Computed values

Formula, Symmetry, Method, Remark, Magnetic moment [Bohr magnetons per atom]
Mg6Zn14UTe3O32, C2, hybrid DFT (HSE06), -, 0.00
Na2Ni3O7 (sodium nickel oxide), P-1, r2SCAN+U, -, 0.00
ZnZr(BO3)2, R-3, hybrid DFT (HSE06), -, 0.00
Ni6As5Te3, P-3m1, DFT (r2SCAN), -, 0.00
intermetallic BaIrAl2, Cmcm, DFT (r2SCAN), -, 0.00
Rb6Bi7Te14 (rubidium bismuth telluride), P-3m1, r2SCAN+rVV10, the magnetic order is undecided, 0.02
Lu2O2Te, Pnma, DFT (r2SCAN), -, 0.00
SnV4O12 (tin vanadium oxide), R-3, DFT (r2SCAN), -, 0.00
K4PtO5 (potassium platinum oxide), C2, DFT (r2SCAN), -, 0.00
ZnThN2 (zinc thorium nitride), P3m1, hybrid DFT (HSE06), -, 0.00
half-Heusler MgPdSb, F-43m, r2SCAN+rVV10, -, 0.00
Ba3PbZrO7 (barium lead zirconium oxide), I4mm, hybrid DFT (HSE06), -, 0.00
alpha-Co3Sn2, -, DFT (r2SCAN), the magnetic order is undecided, 0.84
BaLa9Ge2S8, Pmma, DFT (r2SCAN), -, 0.00
SiAsS, P-1, rev-vdW-DF2, -, 0.00
Cd15Zn16AlPTe31, P1, HSEsol, -, 0.00